Simulation summary

Within DFT-HSE06, Li3TaSe2Te2 in Cmm2 is found to have a softest optical mode frequency at q = 0 (negative if unstable) of 41.55 cm⁻¹.
Within PET-OMat-S (machine-learned potential), Zr2TaGe6 in C222 is found to have a softest optical mode frequency at q = 0 (negative if unstable) of 81.88 cm⁻¹.
ZnPtSr2 in P4/mmm was studied in PET-OMAD-S (machine-learned potential), where its softest optical mode frequency at q = 0 (negative if unstable) equals 66.57 cm⁻¹.
Within DFT-r2SCAN, chalcopyrite SnCdAs2 is found to have a heat of formation of -0.21 eV atom⁻¹. Experimentally, it has a formation enthalpy of -60.7 kJ/mol.